Calculated properties

Compound, Space group, Functional, Bulk modulus [GPa]
TlIn3Ge4O14, "R-3m, no. 166", r²SCAN, 223